Computed values

[r²SCAN+rVV10//rev-vdW-DF2] surface reaction cyclo[CH2CH2CH2CH2CH](ads) → cyclo[CH2CH2CH2CHCH](ads) + H(ads) on IrSi(011) (Si termination, b < a < c setting) (remark: the same calculation in rev-vdW-DF2 missed its lab check): activation barrier relative to the adsorbed reactant = 1.01 eV
[rev-vdW-DF2] surface reaction CHCHCHCHC_ads → CCHCHCHC_ads + H_ads on single-crystal Rh(111) (remark: this method missed its lab check): activation barrier relative to the adsorbed reactant = 0.39 eV
[RPBE//rev-vdW-DF2] the reaction TiHCl* → TiCl* + H* on N/Ti-terminated TiN(100) (remark: the saddle has no imaginary mode on a rigid slab): activation barrier relative to the adsorbed reactant = 1.52 eV
[rev-vdW-DF2] CHCO* → CHC* + O* on Ru(0001) precovered with 11.8 O/nm², 1.02 nm² cell (remark: this method missed its lab check on clean surfaces' barriers; an adsorbed state may be short-lived): activation barrier relative to the adsorbed reactant = 2.47 eV
[optB88-vdW//rev-vdW-DF2] reaction Al(CH3CH(CH2)CH3)2(CH3O)* → Al(CH3CH(CH2)CH3)2* + CH3O* on Al-terminated Al3Ta(110) (remark: the same calculation in rev-vdW-DF2 missed its lab check; a bond is so stretched that an adsorbate may be little more than its pieces): activation barrier relative to the adsorbed reactant = 0.84 eV
[r²SCAN+rVV10//rev-vdW-DF2] CCHCHCHCCC(ads) → CCHCHCHC(ads) + C2(ads) on mixed-terminated (Al/Co) CoAl(110) (remark: the same calculation in rev-vdW-DF2 missed its lab check; the slab's lower magnetic state isn't used): activation barrier relative to the adsorbed reactant = 0.27 eV
[r²SCAN+rVV10//rev-vdW-DF2] the reaction CCCH2O* → CCCHO* + H* on Cu(111) (remark: the same calculation in rev-vdW-DF2 missed its lab check): activation barrier relative to the adsorbed reactant = 1.07 eV
[r²SCAN+rVV10//rev-vdW-DF2] TaNBr_ad → TaBr_ad + N_ad on TaN(10-11) (ε phase, N termination) (remark: the same calculation in rev-vdW-DF2 missed its lab check; the saddle has no imaginary mode on a rigid slab): activation barrier relative to the adsorbed reactant = 1.51 eV
[rev-vdW-DF2] SiH3* → SiH2* + H* on Co/Si-terminated CoSi(100) (remark: this method missed its lab check): activation barrier relative to the adsorbed reactant = 0.20 eV
[optB88-vdW//rev-vdW-DF2] surface reaction SiH2F_ads → SiHF_ads + H_ads on single-crystal Ir(111) (remark: the same calculation in rev-vdW-DF2 missed its lab check; the saddle is mainly another motion than the bond's breaking): activation barrier relative to the adsorbed reactant = 0.01 eV
[optB88-vdW//rev-vdW-DF2] the reaction Al(CH3CH(CH2)CH3)2(CH3CH(CH3)O)* → Al(CH3CH(CH2)CH3)2* + CH3CH(CH3)O* on Al-terminated Al3Ti(110) (remark: the same calculation in rev-vdW-DF2 missed its lab check): activation barrier relative to the adsorbed reactant = 0.73 eV, ETS relative to the gas-phase reactant = -1.38 eV
[RPBE//rev-vdW-DF2] decomposition of adsorbed CH3C to adsorbed CH3 and adsorbed atomic carbon on Al/Rh-terminated RhAl(110): activation barrier relative to the adsorbed reactant = 2.25 eV
[r²SCAN+rVV10//rev-vdW-DF2] Si2H6* dissociation to 2 SiH3* on the Si termination of CoSi2(111) (remark: the same calculation in rev-vdW-DF2 missed its lab check; an adsorbed state has a lower form, perhaps behind a barrier): activation barrier relative to the adsorbed reactant = 0.72 eV
[rev-vdW-DF2] CH2NC(ads) → CH2(ads) + CN(ads) on mixed-terminated (Al/Ir) IrAl(110) (remark: this method missed its lab check): activation barrier relative to the adsorbed reactant = 0.46 eV
[optB88-vdW//rev-vdW-DF2] SiHF3* → SiHF2* + F* on Ni/Si-terminated NiSi(111) (remark: the same calculation in rev-vdW-DF2 missed its lab check): activation barrier relative to the adsorbed reactant = 0.89 eV, ETS relative to the gas-phase reactant = 0.58 eV
[r²SCAN+rVV10//rev-vdW-DF2] the reaction WO2* → WO* + O* on Si-terminated tetragonal WSi2(112) (remark: the same calculation in rev-vdW-DF2 missed its lab check; the surface itself rearranges): activation barrier relative to the adsorbed reactant = 1.59 eV
[optB88-vdW//rev-vdW-DF2] the reaction CH2CHC* → CHCHC* + H* on Si-terminated HfSi(210) (axes b < c < a) (remark: the same calculation in rev-vdW-DF2 missed its lab check): activation barrier relative to the adsorbed reactant = 1.13 eV
[RPBE//rev-vdW-DF2] HF* → F* + H* on Ru/Si-terminated CsCl-type RuSi(110): activation barrier relative to the adsorbed reactant = 0.77 eV, ETS relative to the gas-phase reactant = 0.72 eV
[rev-vdW-DF2] the reaction CH2NH* → CH2N* + H* on Ni-terminated δ-Ni2Si(100) (axes b < a < c) (remark: this method missed its lab check): activation barrier relative to the adsorbed reactant = 1.28 eV, ETS relative to the gas-phase reactant = -0.28 eV
[r²SCAN+rVV10//rev-vdW-DF2] elementary step *CHCHC → *CHCC + *H over Sc/Si-terminated ScSi(010) (lattice parameters ordered c < a < b) (remark: the same calculation in rev-vdW-DF2 missed its lab check): activation barrier relative to the adsorbed reactant = 1.72 eV
[optB88-vdW//rev-vdW-DF2] the reaction HfCp(NH)* → HfCpN* + H* on Hf/N-terminated HfN(100) (remark: the same calculation in rev-vdW-DF2 missed its lab check; the program warned about an electronic state; the barrier may be too low, as DFT didn't follow the whole path): activation barrier relative to the adsorbed reactant = 1.04 eV
[optB88-vdW//rev-vdW-DF2] reaction SiH2Br* → SiH2* + Br* on Si-terminated ZrSi2(021) (axes c < a < b) (remark: the same calculation in rev-vdW-DF2 missed its lab check): activation barrier relative to the adsorbed reactant = 0.47 eV
[RPBE//rev-vdW-DF2] SiClF_ads → SiF_ads + Cl_ads on silicon-terminated NbSi2(10-12): activation barrier relative to the adsorbed reactant = 0.28 eV
[optB88-vdW//rev-vdW-DF2] scission of surface-bound CH3OH into surface-bound CH3 and OH on Mo(111) (remark: the same calculation in rev-vdW-DF2 missed its lab check): activation barrier relative to the adsorbed reactant = 0.98 eV, ETS relative to the gas-phase reactant = 0.05 eV
[r²SCAN+rVV10//rev-vdW-DF2] loss of CH3CH(CH2)CH3 from Ti(CH3CH(CH2)CH3)F3* to form TiF3* + CH3CH(CH2)CH3* on γ-TiAl(110) (Al-terminated) (remark: the same calculation in rev-vdW-DF2 missed its lab check; the slab's lower magnetic state isn't used): activation barrier relative to the adsorbed reactant = 1.13 eV
[rev-vdW-DF2] SiH3CH3* → CH3* + SiH3* on Si-terminated C54-TiSi2(111) (remark: this method missed its lab check): activation barrier relative to the adsorbed reactant = 0.81 eV, ETS relative to the gas-phase reactant = 0.38 eV
[r²SCAN+rVV10//rev-vdW-DF2] the reaction Ti(N(CH3)2)4* → Ti(CH3NCH2)(N(CH3)2)3* + H* on Si-terminated TiSi(210) (axes b < c < a) (remark: the same calculation in rev-vdW-DF2 missed its lab check): activation barrier relative to the adsorbed reactant = 0.75 eV, ETS relative to the gas-phase reactant = -1.30 eV
[rev-vdW-DF2] scission of surface-bound Si(CH3)2 into surface-bound SiCH3 and CH3 on Ni(111) (remark: this method missed its lab check): activation barrier relative to the adsorbed reactant = 0.48 eV
[rev-vdW-DF2] the reaction SiCl2I* → SiCl2* + I* on Si-terminated Mo3Si(110) (remark: this method missed its lab check): activation barrier relative to the adsorbed reactant = 0.08 eV
[r²SCAN+rVV10//rev-vdW-DF2] SiH3Cl_ads → SiH3_ads + Cl_ads on silicon-terminated TaSi2(10-12) (remark: the same calculation in rev-vdW-DF2 missed its lab check; it probably has a faster way to split): activation barrier relative to the adsorbed reactant = 0.27 eV, ETS relative to the gas-phase reactant = -0.76 eV
[r²SCAN+rVV10//rev-vdW-DF2] the reaction CH3I* → CH3* + I* on Si-terminated tetragonal MoSi2(112) (remark: the same calculation in rev-vdW-DF2 missed its lab check): activation barrier relative to the adsorbed reactant = 0.55 eV, ETS relative to the gas-phase reactant = -0.03 eV
[optB88-vdW//rev-vdW-DF2] PF2* → PF* + F* step on the Si-terminated RhSi(011) slab (MnP prototype, axes b < a < c) (remark: the same calculation in rev-vdW-DF2 missed its lab check): activation barrier relative to the adsorbed reactant = 0.27 eV